DFT results

At the transition-state theory on optB88-vdW//r2SCAN+rVV10 level, bis(ethylcyclopentadienyl)ruthenium adsorbed on a full inhibitor layer of benzaldehyde (bound by benzaldehyde → benzaldehyde*; 2.2 per nm²) on bare TiN(100) (1.78 nm² cell, gas at 10 Pa) (remark: not checked against measurements; with estimated vibrations) shows a log10 of the equilibrium fractional coverage by the intact molecule, ignoring reactions (250 °C) of -5.0.

According to transition-state theory on rev-vdW-DF2//r2SCAN+rVV10, Mo(C6H6)2 adsorbed on bare Cu(111) (0.88 nm² cell) (remark: this method missed its lab check on desorption; a structure isn't fully relaxed) has a Arrhenius activation energy of molecular desorption (250 °C) of 0.81 eV, a log10 of the rate constant of molecular desorption in s⁻¹ (150 °C) of 6.3, a log10 of the rate constant of molecular desorption in s⁻¹ (250 °C) of 8.2, a log10 of the rate constant of molecular desorption in s⁻¹ (350 °C) of 9.4 and a log10 of the rate constant of molecular desorption in s⁻¹ (450 °C) of 10.3.